{"formula": "BrCl3Cs2Ge", "sg": "Aem2, No. 39", "xc": "r²SCAN", "net spin moment [μ_B/atom]": 0.00}
{"formula": "CNiY", "sg": "I4_1md, No. 109", "xc": "r²SCAN", "net spin moment [μ_B/atom]": 0.00}
{"formula": "BeSi3Y", "sg": "I4mm, No. 107", "xc": "r²SCAN", "ΔEf [eV/atom]": -0.13}
{"formula": "GaNbOsRu", "sg": "F-43m, No. 216", "xc": "r²SCAN", "ΔEf [eV/atom]": -0.46}